DFT results

orthorhombic Na3Ca2SbO6 (Fddd, #70)
functional: DFT (r2SCAN)
first-neighbor distance r(Sb–O): 2.02 Å
first-neighbor distance r(Ca–O): 2.31 Å
first-neighbor distance r(Na–O): 2.37 Å

monoclinic Y4RhIr (C2/c, #15)
functional: DFT (r2SCAN)
first-neighbor distance r(Y–Rh): 2.80 Å
first-neighbor distance r(Y–Ir): 2.81 Å

RbAuC2 (P4/mmm)
functional: DFT (r2SCAN)
energy above hull (E_hull): 309 meV/atom
cohesive energy of the solid: 4.72 eV per atom
mass density: 4.86 g/cm^3
formation energy with SOC: 0.127 eV per atom

HgCdZnF6 (P-31c)
functional: DFT (r2SCAN)
energy above hull (E_hull): 53 meV/atom
cohesive energy of the solid: 3.10 eV per atom
mass density: 6.51 g/cm^3
formation energy with SOC: -2.172 eV per atom